DFT results

According to r²SCAN+rVV10, polar orthorhombic (Pca21) ZrO2 with Mg on 3.12% of the cation sites and compensating vacancies on 1.56% of the O sites ((001) film at -3% biaxial strain, one quasi-random Zr31MgO63 cell) has a mean BEC of Mg of 2.27 e, a mean BEC of Zr of 5.35 e and a mean BEC of O of -2.67 e.